Computed values

Calculations on Sc8Co7Rh (Pm-3m) with r2SCAN yield a modulus of rigidity of 66 GPa and an elastic modulus (E) of 165 GPa.
Calculations on HfTa8MoGa2 (#66) with r2SCAN yield a mass density of 14.69 g/cm³, a decomposition energy ΔE_d (compound minus competing phases) of 161 meV/atom, a cohesive energy per atom of 6.85 eV/atom and a N(E_F) of 0.98 per eV per atom.
Calculations on ordered IrSb2.5As0.5 (#12) with r2SCAN yield a mass density of 9.10 g/cm³, a decomposition energy ΔE_d (compound minus competing phases) of 36 meV/atom, a cohesive energy per atom of 4.11 eV/atom and a N(E_F) of 0.00 per eV per atom.
With r2SCAN+D4, we obtain for the (301) surface of Sb2TeS2 (#62) a surface energy γ of 0.17 J/m2.
Calculations on Al2(CN2)3 (R-3c) (temperature: 300) with HSE06 yield a phonon thermal conductivity in the direction of highest conductivity at 300 K from HSE06 Boltzmann transport calculations of 17.12 W/(m·K), a directionally averaged lattice thermal conductivity κ_L of the isotopically pure crystal at 300 K from the HSE06 phonon BTE of 13.56 W/(m·K), a fractional four-phonon scattering rate Γ_4/Γ_tot of heat-carrying phonons at 300 K from the HSE06 Boltzmann transport equation (BTE) of 13.9 %, a phonon MFP at 50% of cumulative κ_L at 300 K from the HSE06 Boltzmann transport equation of 28.3 nm, a phonon thermal conductivity along a at 300 K from the BTE with HSE06 force constants of 11.76 W/(m·K) and a κ_L along b at 300 K (BTE, HSE06) of 11.76 W/(m·K).
Calculations on LaIrO3 (#167) (temperature: 300) with Boltzmann equation in PET-MAD, on a structure that the potential relaxed and DFT didn't yield an average fractional linewidth Γ/ω at T = 300 K from the phonon BTE with an ML potential of 36.65 %.
With HSE06, we obtain for Li3O2 (#194) a calculated E_g^dir of 2.58 eV.
With r2SCAN+rVV10, we obtain for the (110) surface of InGa2AlSb4 (P-42m) a surface energy γ of 0.65 J/m2.